InAlSb2 (P-4m2), +1% uniaxial strain along [100], other dimensions held by PET-MAD-S 1.6 (machine-learned potential) -> frequency of the lowest Γ-point optical mode (negative values denote imaginary frequencies) 50.23 cm-1
Cs2PbSnCl6 (P4/mmm), +5.4% shear strain between [110] and [001] by GGA-PBEsol -> mean nearest-neighbour distance 2.987 Å, shortest Cs–neighbor distance in the first coordination shell 3.838 Å, longest Cs bond length in the first coordination shell 4.052 Å
ZrTi5N6 (C2/m), +1% biaxial strain in the (001) plane by GGA-PBEsol -> density of states within about 0.4 eV of the Fermi energy 0.429 states/eV per atom
PbSnO2Te (I4mm) by GGA-PBEsol -> ΔE_f -0.90 eV per atom